DFT results

Formula; Space group; System; Functional; Result
Pb2ZrTiO6; Pmm2; -; PBE; average volume per atom 14.3 A^3/atom
CsCl-type TiAl; -; -; EAM (force field); average volume per atom 17.6 A^3/atom
CuPt-ordered InGaSb2; R3m; -2.25% biaxial strain parallel to (0001), zero out-of-plane strain; PBE; "E_strained − E_unstrained 11.07 meV atom⁻¹; average of the two in-plane principal stresses (tension taken as positive) -2.444 GPa"
MnFePtNi5; Pmmm; -; LDA; "DOS near EF (about ±0.2 eV) 0.800 states/eV per atom; spin polarisation near the Fermi level -27.65 %; maximum spin magnetic moment on a single atom 3.233 μ_B"